DFT results

HSE06+D3(BJ) run on V_S–NH complex near the a-HfO2/monolayer WS2 interface, 1.5 Å into the monolayer WS2 from interface 1 (remark: one site in one model; the passivant doesn't stay bonded at the defect; includes a wider rearrangement of the stack; not checked against measurements) finished: passivation reaction energy (negative if exothermic) exchanging atoms with N2 molecules and H2 molecules (Fermi level at mid-gap of monolayer WS2) = -3.58 eV, passivation reaction energy (negative if exothermic) from NH3, releasing H2 (Fermi level at mid-gap of monolayer WS2) = -2.46 eV
HISS run on near-interface O vacancy with added NH, for a-HfO2 on a-In2O3, 1.3 Å into the amorphous In2O3 from interface 1 (remark: one site in one model; a nearby site is lower; a lower state of another sort isn't counted; a lower structure may be missing; the passivant doesn't stay bonded at the defect; the defect moves or rebonds away from this site; includes a wider rearrangement of the stack; an unsure charge correction; its depth differs with its charge; not checked against measurements) finished: energy of the passivating reaction with atom exchange against N2 and H2 molecules (negative when exothermic), Fermi level mid-gap in amorphous In2O3 = -2.53 eV, energy of the passivation reaction with NH3 that releases H2 (negative = exothermic), E_F at midgap of amorphous In2O3 = -1.31 eV
r2SCAN run on a Ge dangling bond (backed by three Ge) with added NH2 near the interface of Al2O3 on Ge(001), 0.5 Å into the Ge from interface 2, the lower (001) face of Ge against Al2O3 (remark: one site in one model; the site was built around H, so may be tight; a lower structure may be missing; its depth differs with its charge; not checked against measurements) finished: passivation ΔE referenced to molecular N2 and H2, midgap Fermi level of Ge, negative if exothermic = -1.05 eV, NH3 passivation energy E_pass with 1/2 H2 evolved (E_F = E_v + E_g/2 of Ge, exothermic if negative) = -0.06 eV